Simulation summary

The (110) surface of B33 HfPt in Cmcm was studied in r²SCAN, where its WF equals 4.41 eV. Within r2SCAN+rVV10, PdRuIr2Te8 in P21/m is found to have a crystallographic density D_x of 9.25 g cm⁻³, a decomposition energy (negative if stable) of 32 meV/atom, a cohesion energy of 4.19 eV per atom and a DOS(E_F) of 0.30 per eV per atom. Within r2SCAN+rVV10, against HSE06's band edges, the point defect Ge_As in wurtzite aluminum arsenide is found to have an acceptor level above the VBM of 0.26 eV, a depth of the defect's deepest level from the nearer band edge of 0.26 eV, an acceptor-related photoluminescence band maximum ħω_max of 2.00 eV and a classical energy barrier to non-radiative capture at the defect of 7.00 eV. Within r2SCAN+rVV10, CaPb2Y7Bi6Te24 in R3m is found to have a magnetic moment of 0.00 Bohr magnetons per atom. Within r²SCAN, the (010) surface of Ti3Ru6AlGe2 in Immm is found to have a WF of 4.35 eV. The (10-1) surface of CrVS3 in P21/m was studied in r²SCAN, where its E_vac − E_VBM equals 5.35 eV. Cs2SrTaO4F in Cmcm was studied in r²SCAN, where its bulk modulus equals 46 GPa. The (110) surface of MnTi2O6 in P42/mnm (on: cation) was studied in r2SCAN+U, where its energy of adsorption of H2O at a metal or metalloid ion site equals -1.03 eV, its energy of adsorption of NH3 at a metal or metalloid ion site equals -1.54 eV and its adsorption energy difference (H2O minus NH3) at a metal or metalloid cation site equals 0.51 eV. Zr2MoCN in Pmma was studied in r²SCAN, where its ΔE_f equals -1.21 eV per atom. Within r²SCAN, a PtCuBe2(111) slab in P4/mmm is found to have a WF of 5.18 eV. an Al5Si18C20PN4(121) slab in P1 was studied in r²SCAN (remark: may be polar), where its surface formation energy equals 3.42 J/m2. Within HSE, Sr7Al4O12Te in P4/mmm is found to have a calculated band gap of 1.34 eV.